Computed values

Compound; Symmetry; Method; Result
Sn2WF8; #12; r2SCAN+U+rVV10; Weiss temperature 0.21 K
ScMg4Pd15; #123; r2SCAN; "average Bader charge of Sc 1.67 e; average Bader charge of Mg 1.62 e; average Bader charge of Pd -0.54 e"
Y2Zr4In3N3; #15; r2SCAN; V/N 18.6 Å³/atom
CaMgZn; Pbcm; r2SCAN; "electron occupation of the 3d subshell per zinc atom 10; EF-referenced center of mass of the occupied Zn 3d partial DOS -7.32 eV"